| compound | space group | functional | result |
|---|---|---|---|
| tetragonal FeNi₄ | I4/m | PBEsol | intrinsic (phonon-limited) resistivity along the easy transport direction at 300 K 2.25 μΩ cm; average phonon-limited current spin polarization 96 %; unsigned mean current spin polarisation with phonon scattering alone 96 %; maximum current spin polarization in any direction (electron–phonon scattering only) 96 % |
| monoclinic RbTl₃Cu₄O₄ | Cm | r2SCAN+U | mass density 7.15 g/cm^3; energy relative to competing phases 13 meV atom⁻¹ |
| hexagonal KGaAl₂SnP₄ | P6₃mc | r2SCAN+rVV10 | Young's modulus of elasticity 97 GPa |
| orthorhombic Sc₂ZrGeN | Cmcm | r2SCAN | mass density 5.30 g/cm^3; crystal binding energy relative to isolated atoms 5.79 eV atom⁻¹; density of states at the Fermi level 0.621 per eV per atom |